Computed values

bare (100)-oriented Si substrate with p(2×2)-ordered buckled dimers vs. an a-SiO₂ substrate with 4.1 surface OH groups/nm², initial uptake of PH3 with no inhibitor, precursor pressure of 10 Pa by transition-state theory on r2SCAN+rVV10 (no better than guessing on published processes) (remark: this method missed its lab check on sticking probabilities; first steps on ideal surfaces, not a film's selectivity; one patch of a glass that a learned potential made; the limits are for a further step that takes 1 s or no time; the slab has a lower form; this approach missed its lab check on selectivity; uptake on bare Si may be too low) => log10(uptake rate on bare Si / uptake rate on SiO₂) at 400 °C (lower bound) 17.4, log10(uptake rate on bare Si / uptake rate on SiO₂) at 500 °C (lower bound) 14.0, log10(uptake rate on bare Si / uptake rate on SiO₂) at 600 °C (lower bound) 10.9, upper limit of log10 selectivity (ratio of uptake rates) for bare Si over SiO₂ at 400 °C 21.4, upper limit of log10 selectivity (ratio of uptake rates) for bare Si over SiO₂ at 500 °C 19.8, upper limit of log10 selectivity (ratio of uptake rates) for bare Si over SiO₂ at 600 °C 17.9